Task: estimate the DFT-PBEsol result for Sb substituting for P (site 3 of 3) in La2Ni4GeP3 (Cmm2) (1 in 9).
Answer: substitutional energy 0.99 eV

Q: What does DFT-HSE06 give for a (101)-oriented surface of In3Sc2Sr (P4/mmm, tetragonal) (6.9 Å thick layer) (remark: doubtful: it includes the strain energy of another functional's geometry)?
A: The γ_surf is 0.94 J m⁻².

Q: What does DFT-r2SCAN give for neutral interstitial Cu (Cu_{i}) in MgNa4Si2Se6 (C2, monoclinic) (26-atom supercell, referenced to the pure elements)?
A: The energy of formation is 2.52 eV.

Q: What does MACE-MPA-0 (machine-learned potential) give for NbCo (P21/m)?
A: The average volume per atom is 14.4 Å³/atom.

Task: estimate the SOGGA11 result for Cu3Au-type Ni3Pt.
Answer: density of states within about 0.4 eV of the Fermi energy 1.605 states/eV per atom, spin polarization P close to the Fermi level -45.18 % and maximum site-projected spin moment 0.675 μ_B

Q: What does WC give for the (010) surface of Sc2InN3 (Pmmn) (9.1 Å film)?
A: The ionisation energy is 3.78 eV.

Q: What does HISS give for a (010)-oriented surface of GaInSc3N5 (Imm2, orthorhombic) (9.0 Å thick layer)?
A: The ionisation energy is 4.84 eV.

Task: estimate the DFT-r2SCAN result for In3PdTi2Zr10 (P4mm, tetragonal) (mid pair).
Answer: density of states within about 0.4 eV of the Fermi energy 1.062 states/eV per atom and pair binding energy (negative = bound) -0.253 eV

Task: estimate the r2SCAN+SOC result for a (100)-oriented surface of RuCeAsO (P4/nmm, tetragonal) (8.1 Å thick layer).
Answer: net magnetization 0.23 μB/atom

Q: What does DFT-r2SCAN give for a (11-20)-oriented surface of dihafnium nitride (P-3m1, trigonal) (14.4 Å thick layer)?
A: The γ_surf is 2.37 J m⁻².

Task: estimate the TM result for the (100) surface of Li2TlAsS4 (I-42m) (9.9 Å film).
Answer: CBM depth below vacuum 4.02 eV

Q: What does PET-OMAD-S (machine-learned potential) give for NbTiZrScC4 (Imma, orthorhombic)?
A: The compression modulus is 224 GPa.